Formula	Space group	Case	Theory	Remark	Result
Ta₂VC₂	-	film with its surfaces parallel to the (112̄0) planes, thickness t ≈ 9 Å (ordered-cell indices), Nb substitution at the outermost Ta sites	GGA-PBEsol	-	density of states within about 0.2 eV of the Fermi level 0.600 states/eV per atom; spin polarisation near the Fermi level 10.31 %; largest spin moment on one atom 0.064 μB
MgScAu2	-	(110) film, about 9 Å thick	mBEEF	-	density of states within about 0.2 eV of the Fermi level 0.521 states/eV per atom
tetragonal MnPdP(100) slab	P4/nmm	slab thickness = 3.6 Å	HSE	doubtful	density of states within about 0.2 eV of the Fermi level 0.154 states/eV per atom
monoclinic TiAlV₂C₄(010) slab	C2/m	slab thickness = 5.9 Å	r²SCAN	-	density of states within about 0.2 eV of the Fermi level 0.384 states/eV per atom
tetragonal AgAl₃(110) slab	P4/nmm	slab thickness = 4.1 Å	optB86b-vdW	-	density of states within about 0.2 eV of the Fermi level 0.486 states/eV per atom
Y3CuAl5	P-62m	(10-10) surface, 6.0 Å film	r²SCAN+D3(BJ)-ATM	-	density of states within about 0.2 eV of the Fermi level 0.766 states/eV per atom
tetragonal SrCo₂Ga₂(100) slab	P4/nmm	slab thickness = 4.2 Å	GGA-PBEsol	-	density of states within about 0.2 eV of the Fermi level 0.801 states/eV per atom; spin polarisation near the Fermi level -12.24 %; largest spin moment on one atom 1.316 μB
CaNiSi3	I4mm	-	GGA-PBEsol	-	density of states within about 0.2 eV of the Fermi level 0.285 states/eV per atom; shear modulus (Hill average) 57.33 GPa; Young's modulus (Hill average) 145.8 GPa; elastic constant C11 160.9 GPa; elastic constant C12 68.80 GPa; elastic constant C13 77.86 GPa